Mn6CN2 [P-31m] | r²SCAN | shear modulus: 86.9 GPa | Young's modulus of elasticity: 199 GPa | Poisson's coefficient ν: 0.14 | ρ: 6.24 g cm⁻³ | inverse volume compressibility: 93.1 GPa | universal anisotropy index A^U: 0.02
V7Sb3O24 [P1] | r2SCAN+U shifted to the HSE06 gap | calculated absorption onset relative to the band gap: 0.06 eV | direct absorption onset at α = 10 μm⁻¹: 3.25 eV | direct contribution to the absorption coefficient at 589 nm: 0.00 per μm | maximum theoretical PV efficiency for a 0.5-micrometer-thick absorber (direct absorption only): 12.3 %
Ba4PtAu2 [C2/m] | r²SCAN | λ at the reflectance dip: 460 nm | reflectance at the dip: 14 %
Sr4SbSe2 [Cmcm] | r2SCAN+rVV10 | ΔHf: -1.76 eV atom⁻¹
Pd2SnGe [Pmn21] | r²SCAN | electronic density of states N(EF) with SO coupling: 0.26 per eV per atom
Ga14AlSn [P4/mmm] | r²SCAN | g(EF): 0.40 per eV per atom
PbCoTc2O8 [C2/m] | r2SCAN+U | minimum Tc–O interatomic distance: 1.74 angstrom | minimum Co–O interatomic distance: 1.98 angstrom | minimum Pb–O interatomic distance: 2.52 angstrom
Mg3Pd2Al7 [R-3m] | r²SCAN | Pd 4d electron count per atom (filled states): 9.4 | barycentre of the filled part of the Pd 4d band referenced to the Fermi energy: -4.10 eV | Al 3p electron count per atom (filled states): 2.5 | barycentre of the filled part of the Al 3p band referenced to the Fermi energy: -3.83 eV